First-principles data

## CaCu2P2 (space group P4/nmm)
r²SCAN results
permittivity at 633 nm (ε1): 4.6
permittivity at 633 nm (ε2): 4.2

## Sc4Au3Sn (space group R-3m)
r²SCAN results
permittivity at 633 nm (ε1): 3.1
permittivity at 633 nm (ε2): 9.9

## monoclinic HfTaSe4 (hafnium tantalum selenide) (space group P2/m)
r2SCAN+rVV10 results
permittivity at 633 nm (ε1): 1.2
permittivity at 633 nm (ε2): 11

## tetragonal W2RuB2 (tungsten ruthenium boride) (space group P4/mnc)
r²SCAN results
permittivity at 633 nm (ε1): -6.4
permittivity at 633 nm (ε2): 39